Calculated properties

We ran DD-r2SCAN on silicon on the hafnium site paired with silicon on the hafnium site in m-HfO2 (spin state with total moment 1 μB for defect charge -1 and 0 μB for defect charge -2) (remark: one charge is never the lowest (negative U)) and found that its mass-weighted displacement ΔQ between charge states -1 and -2 is 2.24 amu^½ Å and its largest atom displacement on changing charge state, -1/-2 is 0.19 Å.